monoclinic PtFeSc₄ (C2/c, monoclinic) was studied in r²SCAN, where its Sc-projected spin moment magnitude from a calculation with spin-orbit coupling equals 0.29 μB and its Fe-projected spin moment magnitude from a calculation with spin-orbit coupling equals 1.91 μB.
Within r²SCAN+rVV10, hexagonal MoVTe₄ (P-6m2, hexagonal) is found to have a V-projected spin moment magnitude from a calculation with spin-orbit coupling of 1.19 μB and a total spin moment M_spin with spin–orbit coupling (SOC) of 1.01 μB per formula unit.
K3BiOs2O9 (P-3m1) was studied in r²SCAN, where its Os-projected spin moment magnitude from a calculation with spin-orbit coupling equals 0.36 μB.
trigonal Pt₂BaO₆ (P-31m, trigonal) was studied in r²SCAN, where its Pt-projected spin moment magnitude from a calculation with spin-orbit coupling equals 0.28 μB and its O-projected spin moment magnitude from a calculation with spin-orbit coupling equals 0.15 μB.
Within r²SCAN+U, monoclinic ULiCl₅ (C2/c, monoclinic) is found to have a U-projected spin moment magnitude from a calculation with spin-orbit coupling of 1.77 μB and a total spin moment M_spin with spin–orbit coupling (SOC) of 1.90 μB per formula unit.
UB12 (Fm-3m) was studied in r²SCAN, where its U-projected spin moment magnitude from a calculation with spin-orbit coupling equals 0.44 μB.
hexagonal Ta₉Co₂Se₆ (P-62m, hexagonal) was studied in r²SCAN, where its Co-projected spin moment magnitude from a calculation with spin-orbit coupling equals 0.85 μB.
Ba2MnTeO6 (Fm-3m) was studied in r²SCAN+U, where its Mn-projected spin moment magnitude from a calculation with spin-orbit coupling equals 4.22 μB.
rhombohedral In₂HgCsBr₈ (R-3, rhombohedral) was studied in r²SCAN+rVV10, where its Hg-projected spin moment magnitude from a calculation with spin-orbit coupling equals 0.37 μB.
Within r²SCAN, tetragonal AuPd₃Am₂Si₄ (P-4m2, tetragonal) is found to have an Am-projected spin moment magnitude from a calculation with spin-orbit coupling of 6.10 μB.
Within r²SCAN, monoclinic PuNaRb₂O₄ (P2/m, monoclinic) is found to have a Pu-projected spin moment magnitude from a calculation with spin-orbit coupling of 2.51 μB.
Within r²SCAN, cubic NpSrCs₂O₆ (Fm-3m, cubic) is found to have an O-projected spin moment magnitude from a calculation with spin-orbit coupling of 0.11 μB and a total spin moment M_spin with spin–orbit coupling (SOC) of 0.78 μB per formula unit.